DFT results

the gas-phase dissociative electron attachment e⁻ + MoO2I2 → MoO2I⁻ + I / r2SCAN-D4//ωB97X-D3(BJ) (remark: not checked against measurements) / thermochemical threshold energy at 0 K: 0.51 eV
gas-phase dissociative ionization e⁻ + ZnEt2(SMe2) → ZnEt(SMe2)⁺ + C2H5 + 2 e⁻ / PBE0-D3(BJ)//ωB97X-D3(BJ) (remark: not checked against measurements) / thermochemical threshold energy at 0 K: 7.67 eV
gas-phase dissociative electron attachment e⁻ + TiCl3(OMe) → TiCl3⁻ + OCH3 / CCSD(T)//ωB97X-D3(BJ) (remark: not checked against measurements; a large triples correction) / thermochemical threshold energy at 0 K: 2.36 eV
the gas-phase dissociative electron attachment e⁻ + CF2=CFCH=CH2 → CF2CFCHCH + H⁻, parent molecule: 1,1,2-trifluoro-1,3-butadiene / B2GP-PLYP-D3(BJ)//ωB97X-D3(BJ) (remark: not checked against measurements) / thermochemical threshold energy at 0 K: 4.30 eV
gas-phase dissociative ionization e⁻ + SiMe(NH2)3 → Si(NH2)3⁺ + CH3 + 2 e⁻ / PBE0-D3(BJ)//ωB97X-D3(BJ) (remark: not checked against measurements) / thermochemical threshold energy at 0 K: 9.27 eV
gas-phase electron–POCl3 collision process yielding the PCl3⁺ fragment ion, a neutral O atom and 2 free electrons / PBE0-D3(BJ)//ωB97X-D3(BJ) (remark: not checked against measurements) / thermochemical threshold energy at 0 K: 14.76 eV
the gas-phase dissociative electron attachment e⁻ + HfCpCl2 → HfCpCl⁻ + Cl / PBE0-D3(BJ)//ωB97X-D3(BJ) (remark: not checked against measurements) / thermochemical threshold energy at 0 K: 4.62 eV
process e⁻ + NbO(NH2)3 → NbO(NH2)2⁻ + NH2 (DEA, gas phase) / B2GP-PLYP-D3(BJ)//ωB97X-D3(BJ) (remark: not checked against measurements; a structure keeps a stray imaginary mode) / thermochemical threshold energy at 0 K: 3.41 eV
gas-phase ion-pair dissociation e⁻ + SnClI2 → SnClI⁺ + I⁻ + e⁻ / CCSD(T)//ωB97X-D3(BJ) (remark: not checked against measurements) / thermochemical threshold energy at 0 K: 7.13 eV
the gas-phase dissociative ionization e⁻ + SiF3(OEt) → SiF2(OEt)⁺ + F + 2 e⁻ / r2SCAN-D4//ωB97X-D3(BJ) (remark: not checked against measurements) / thermochemical threshold energy at 0 K: 14.67 eV
the gas-phase dissociative ionization e⁻ + HfH3(SH) → HfH2(SH) + H⁺ + 2 e⁻ / PBE0-D3(BJ)//ωB97X-D3(BJ) (remark: not checked against measurements) / thermochemical threshold energy at 0 K: 16.85 eV
gas-phase ion-pair dissociation e⁻ + SiH(NSi2H6) → Si(NSi2H6)⁺ + H⁻ + e⁻ / r2SCAN-D4//ωB97X-D3(BJ) (remark: not checked against measurements) / thermochemical threshold energy at 0 K: 8.87 eV